DFT results

1. KBe₂BO₃F₂ (R32, no. 155), -2.25% biaxial strain parallel to (101̄0), zero out-of-plane strain: PBEsol E_strained − E_unstrained 5.634 meV atom⁻¹, half-trace of the in-plane stress tensor (compression negative) -3.508 GPa